Simulation summary

Task: estimate the r2SCAN result for intermetallic Sr2Ga3 [Cmcm, #63].
Answer: near-Fermi-level density of states (DOS, window half-width ≈ 0.2 eV) 0.499 states/eV per atom

Task: estimate the PBEsol result for a (110)-oriented film of intermetallic GdAl (~8 Å thick, outermost Al replaced by Mg).
Answer: near-Fermi-level density of states (DOS, window half-width ≈ 0.2 eV) 1.207 states/eV per atom, spin polarization near EF 0.66 % and largest local magnetic moment (spin contribution) 6.971 μ_B

Task: estimate the r2SCAN result for the (111) surface of Y2FeGa6 [Fm-3m] (19.8 Å film).
Answer: near-Fermi-level density of states (DOS, window half-width ≈ 0.2 eV) 0.320 states/eV per atom, spin polarization near EF -14.24 % and largest local magnetic moment (spin contribution) 2.645 μ_B

Q: What does PBEsol give for intermetallic Ag2Zn3Ga2 (001) [C2/m, #12] (19.6 Å thick layer)?
A: The near-Fermi-level density of states (DOS, window half-width ≈ 0.2 eV) is 0.289 states/eV per atom.